oxygen vacancy near the a-Al2O3/a-InGaZn4O7 interface, at a depth of 5.0 Å in amorphous InGaZn4O7 from interface 1, with 1 Ga and 3 Zn nearest neighbors; TASK (remark: one site in one model; shallow levels aren't counted; includes a wider rearrangement of the stack; a lower structure may be missing); most stable defect charge state with the Fermi energy at the amorphous InGaZn4O7 valence-band edge 2 e; stable charge state at the CBM of amorphous InGaZn4O7 0.00 e